Calculated properties

trigonal Fe<sub>2</sub>PtNi<sub>9</sub> (space group No. 164); GGA-PBE; B<sub>0</sub>: 198 GPa
orthorhombic CoAuSi<sub>2</sub> (space group No. 31); PET-OMat-S (machine-learned potential); B<sub>0</sub>: 144 GPa
orthorhombic Sn<sub>3</sub>MoO<sub>8</sub> (space group No. 71); PET-OMat-S (machine-learned potential); B<sub>0</sub>: 185 GPa
orthorhombic RuIr<sub>2</sub>NiAl<sub>4</sub> (space group No. 47); GGA-PBEsol; B<sub>0</sub>: 221 GPa
Ag3Sb (space group Pm-3m); PET-OMat-S (machine-learned potential); B<sub>0</sub>: 77 GPa
Ag2ZnSiSe4 (space group I-4); GGA-PBE; B<sub>0</sub>: 51 GPa
orthorhombic Ta<sub>2</sub>VC<sub>3</sub> (space group No. 71); PET-MAD-S 1.6 (machine-learned potential); B<sub>0</sub>: 250 GPa
trigonal Al<sub>3</sub>PAs<sub>2</sub> (space group No. 156); r2SCAN meta-GGA; B<sub>0</sub>: 81 GPa
SSeTeZn3 (space group P3m1); GGA-PBE; B<sub>0</sub>: 55 GPa
monoclinic PdPt<sub>3</sub>Ge<sub>2</sub>Si<sub>2</sub> (space group No. 6); PET-MAD-S 1.6 (machine-learned potential); B<sub>0</sub>: 149 GPa
Ga3Al2As4Sb (space group Imm2); GGA-PBE; B<sub>0</sub>: 59 GPa
trigonal Rb<sub>4</sub>WSeO<sub>6</sub> (space group No. 143); PET-OMat-S+D3(BJ) (machine-learned potential); B<sub>0</sub>: 23 GPa
Suzuki-type Na<sub>6</sub>CdCl<sub>8</sub>; SevenNet-0+D3(BJ) (machine-learned potential); B<sub>0</sub>: 25 GPa
HgSbS3 (space group P-1); MACE-MPA-0+D3(BJ) (machine-learned potential); B<sub>0</sub>: 28 GPa
In2PSb (space group R3m); MACE-MPA-0 (machine-learned potential); B<sub>0</sub>: 48 GPa
tetragonal ordered Mg<sub>0.5</sub>Cd<sub>0.5</sub>O (space group No. 123); PET-MAD-S 1.6 (machine-learned potential); B<sub>0</sub>: 149 GPa
tetragonal ordered Hf<sub>2.5</sub>Zr<sub>0.5</sub>N<sub>4</sub> (space group No. 82); PET-OMat-S (machine-learned potential); B<sub>0</sub>: 141 GPa
HgZn3S2Se2 (space group Amm2); GGA-PBEsol; B<sub>0</sub>: 67 GPa
rhombohedral Fe<sub>2</sub>Ni<sub>3</sub> (space group No. 166); EAM (force field); B<sub>0</sub>: 231 GPa
orthorhombic ordered PtIn<sub>1.5</sub>Al<sub>0.5</sub> (space group No. 65); GGA-PBEsol; B<sub>0</sub>: 113 GPa
cubic perovskite CsHgF3 (space group Pm-3m); PET-MAD-S 1.6 (machine-learned potential); B<sub>0</sub>: 58 GPa
tetragonal BiAsF<sub>10</sub> (space group No. 83); PBE+D3(BJ); B<sub>0</sub>: 17 GPa
trigonal SrCoO<sub>2</sub> (space group No. 152); rigid-ion Morse (force field); B<sub>0</sub>: 78 GPa
orthorhombic FeCoNi<sub>2</sub>B<sub>2</sub> (space group No. 42); MACE-MPA-0 (machine-learned potential); B<sub>0</sub>: 243 GPa